formula  space group  system  theory  remark  calculated Eg^dir [eV]
(112̄0)-oriented PbSSeSn surface  R3m, #160  t_film = 8.5 Å  DFT-PBE  -  1.176
(112̄0)-oriented AlO₃Y surface  R3̄c, #167  t_film = 10.6 Å  HSE06@PBE  -  5.667
N₂OSiTi  Cc, #9  -  DFT-HSE06  -  3.812
(110)-oriented zinc blende Si₀.₅Ge₀.₅ surface  F4̄3m, #216  H-capped slab of thickness 15.9 Å  DFT (LDA)  -  0.918
ordered InSe₀.₅S₀.₅  R3m, #160  2D sheet, number of layers: 2  DFT (LDA)  -  1.109
Sn3SSe2  P-3m1  (10-10) surface, 10.8 Å film  DFT-PBEsol  -  0.214
Ge₂S₅SbSc  P3m1, #156  2D sheet, 1 layer thick  PBEsol0  -  1.610
ZrSnS4  P2/m  sheet, 1 layer  DFT (LDA)  doubtful: the gap is so narrow that the bands may be crossed or inverted  0.646
(100)-oriented CSi₅ surface  I4̄m2, #119  H-capped slab of thickness 7.1 Å  DFT-r2SCAN  -  0.370
S₄SnTi  -  film with its surfaces parallel to the (110) planes, roughly 8 angstroms thick, using the ordered phase's crystallographic axes, outermost sulfur atoms replaced by tellurium  DFT (LDA)  doubtful: the gap is so narrow that the bands may be crossed or inverted  0.087
GeSb₂Se₂Te₂  R3m, #160  2D sheet, 1 layer thick  LDA (VWN)  doubtful: the gap is so narrow that the bands may be crossed or inverted  0.332
AsIn  -  film with its surfaces parallel to the (110) planes, ca. 9 Å thick, outermost arsenic exchanged for antimony  HSE06@PBE  -  1.139